Computed values

formula; system; theory; remark; estimated residual outward kinetic energy of SiHO2 after escape, for a recoil energy of 16.16 eV [eV]; estimated residual outward kinetic energy of SiHO2 after escape, for a recoil energy of 17.36 eV [eV]
Si0.5Ge0.5(100)-(2×1):H, one H per dimer atom, with an added O areal density of 6.5 nm⁻²; recoil ejection of SiHO2 from the surface, kick along the outward normal to the group SiHO2 as a whole with ligands that it shared with its neighbours, which has 1 Si-O, 1 O-Ge and 1 O-Si bonds to the surface and whose Si lies 1.21 Å below the highest atom, 1.22 nm² cell at 0 K; r²SCAN molecular dynamics; not checked against measurements; 1.60; 3.13